DFT results

I<sub>6</sub>Pb<sub>2</sub>Pt (P2<sub>1</sub>/c)
functional: r2SCAN+rVV10
density: 6.90 g cm⁻³
formation energy with respect to competing phases: 53 meV atom⁻¹
atomization energy per atom: 2.83 eV/atom

Be<sub>3</sub>F<sub>9</sub>Sb (R3)
functional: r2SCAN+rVV10
volume: 13 Å³/atom

U2TiO6 (P2/c)
functional: r2SCAN
calculated minimum direct energy gap: 0.61 eV

CeAsS (P4/nmm)
functional: r2SCAN
density: 6.08 g cm⁻³
formation energy with respect to competing phases: 8 meV atom⁻¹
atomization energy per atom: 5.09 eV/atom
Fermi-level density of states: 0.65 per eV per atom